Computed values

Compound & Space group & System & Method & Result \\
\hline
W5Ge3 & P4/nmm & - & r²SCAN & E_f 0.09 eV/atom \\
MnHf(BO3)2 & R-3 & - & r2SCAN+U & E_f -2.94 eV/atom \\
Fe2Co4ZnAl & P4/mmm & (113) facet & r²SCAN & surface energy 2.41 J/m² \\
MgPt3In5Te & Fmm2 & (131) surface & GGA-PBEsol & surface energy 0.82 J/m² \\